transition-state theory on r²SCAN+rVV10 predicts that the reaction Ru(EtCp)2 → C14H17Ru* + H* (by C-H scission, with the H going to the surface's N; Ru(EtCp)2 = bis(ethylcyclopentadienyl)ruthenium) on bare cubic TaN(100), distorted (cell footprint 1.54 nm², gas pressure set to 10 Pa) (remark: this method missed its lab check on sticking probabilities; a structure isn't fully relaxed; the ideal slab's distortion is peculiar to this cell; the product can fall back, so it assumes a further step that takes 1 s; with estimated vibrations) has a log10 of the site-normalized net reaction rate in s⁻¹ at 150 °C, with competing channels neglected of -10.9, a log10 of the site-normalized net reaction rate in s⁻¹ at 250 °C, with competing channels neglected of -11.2, a log10 of the site-normalized net reaction rate in s⁻¹ at 350 °C, with competing channels neglected of -11.5 and a log10 of the site-normalized net reaction rate in s⁻¹ at 450 °C, with competing channels neglected of -11.8.
r²SCAN+rVV10 gives tris(methylcyclopentadienyl)yttrium adsorbed on a-SiO₂ with a surface OH coverage of 4.1 per nm² (A = 1.45 nm² per cell) (remark: one patch of a glass that a learned potential made; the slab has a lower form) a shortest Y–O distance between the molecule and the surface (Y in the molecule, O in the surface) of 2.70 Å, a largest Y-C bond stretch on adsorption of 6 % and a net QTAIM (Bader) charge of the adsorbed species of 0.05 e.
transition-state theory on optB88-vdW//r²SCAN+rVV10 predicts that MoCl5 adsorbed on a full inhibitor layer of bis(dimethylamino)dimethylsilane (bound by SiMe2(NMe2)2 + H* → SiC4H12N* + C2H7N; 2.0 per nm²) on amorphous MoO₃ with an OH density of 4.1 nm⁻², as a model of native Mo oxide (cell footprint 1.46 nm², gas pressure set to 10 Pa) (remark: not checked against measurements; a structure isn't fully relaxed; one patch of a glass that a learned potential made; with estimated vibrations) has a lg θeq for molecular adsorption at 400 °C, with no reactions considered of -7.9.
transition-state theory on r²SCAN+rVV10 predicts that bis(ethylcyclopentadienyl)ruthenium adsorbed on a full inhibitor layer of butanethiol (bound by BuSH + OH* → C4H9S* + H2O; 5.5 per nm²), less one molecule per cell, on hydroxylated wurtzite ZnO(0001), with 5.6 bridging OH per nm² (1.44 nm² cell) (remark: not checked against measurements; the polar slab has an unscreened field; with estimated vibrations) has a decadic logarithm of the molecular desorption rate constant in s⁻¹ at 150 °C of 12.5.
transition-state theory on rev-vdW-DF2//r²SCAN+rVV10 (no better than guessing on published processes) gives the initial uptake of PCl3 with no inhibitor on (2×1)-reconstructed Ge(100) with each dimer atom capped by a single H compared with amorphous SiO₂ bearing 4.1 OH/nm² (precursor gas at 10 Pa) (remark: this method missed its lab check on sticking probabilities; first steps on ideal surfaces, not a film's selectivity; one patch of a glass that a learned potential made; the limits are for a further step that takes 1 s or no time; the slab has a lower form; this approach missed its lab check on selectivity; uptake on H-terminated Ge is rough) a lower limit of log₁₀[r_uptake(H-terminated Ge)/r_uptake(SiO₂)] at 400 °C of -4.7, a lower limit of log₁₀[r_uptake(H-terminated Ge)/r_uptake(SiO₂)] at 500 °C of -5.8 and a lower limit of log₁₀[r_uptake(H-terminated Ge)/r_uptake(SiO₂)] at 600 °C of -6.6.
rev-vdW-DF2//r²SCAN+rVV10 gives the reaction C4H9S* + H2 → BuSH + H* at a full inhibitor layer of butanethiol (bound by BuSH → C4H9S* + ½ H2; 5.4 per nm²) on bare Pt(111) (1.67 nm² cell) (remark: r2SCAN+rVV10 missed its lab check on layers' densities and losses; the reference surface relaxed to a lower form) a reaction energy from the separated reactants to the adsorbed products of 0.56 eV, a reaction energy between isolated reactants and isolated products of 1.03 eV and an energy cost of desorbing the volatile by-product of 0.47 eV.
transition-state theory on optB88-vdW//r²SCAN+rVV10 gives the reaction C4H9S* → C4H9* + S* at a full inhibitor layer of butanethiol (bound by BuSH → C4H9S* + H*; 4.4 per nm²) on bare NiSi(010), in the setting Pnma, whose b is the shortest axis (1.13 nm² cell) (remark: r2SCAN+rVV10 missed its lab check on layers' densities and losses; a lower path may exist; the slab has a lower form; with estimated vibrations) an Ea(forward, 250 °C) in the Arrhenius rate law of 0.42 eV, a log10[k₊ (s⁻¹)] for the forward reaction at 250 °C of 9.5 and a log10 of the site-normalized forward reaction rate in s⁻¹ at 250 °C, treating the reaction as irreversible of 9.5.
transition-state theory on rev-vdW-DF2//r²SCAN+rVV10 predicts that the reaction MoO2Br2 → MoO2Br* + Br* at a full inhibitor layer of butanethiol (bound by BuSH → C4H9S* + ½ H2; 5.9 per nm²) on bare Mo(110) (1.54 nm² cell, gas at 10 Pa) (remark: not checked against measurements; from a constrained structure, not a true saddle; other bonds change too; the inhibitors move aside, over an unknown barrier; the top may be a constrained point on the way into the layer; with estimated vibrations) has a lg(k_rev/s⁻¹), T = 400 °C of -13.3.